Computed values

Task: estimate the vdW-DF2 result for ZrSi2 (space group Cmcm).
Answer: density of states within about 0.4 eV of the Fermi level 0.275 states/eV per atom

Task: estimate the r2SCAN meta-GGA result for CaLaTeSe (space group P4mm) (4/4 superlattice).
Answer: density of states within about 0.4 eV of the Fermi level 0.408 states/eV per atom

Q: What does HSE06+D3(BJ) give for TaNbTe₄ (space group P3m1) (4/4 superlattice)?
A: The density of states within about 0.4 eV of the Fermi level is 0.618 states/eV per atom.

Q: What does HLE17 give for Y₄PdPtAl₂ (space group Pmm2) (1/1 superlattice)?
A: The density of states within about 0.4 eV of the Fermi level is 0.982 states/eV per atom.